DFT results

a-InGaZnO$_4$, O atom (bonded to 1 In, 1 Ga and 2 Zn at 1.93 to 2.28 Å), quenched, defect-free, sample ID 1 by HSE06 on r²SCAN geometries (remark: such values missed their lab check; a learned potential made the glass) => oxygen-17 quadrupolar coupling C_Q -1.75 MHz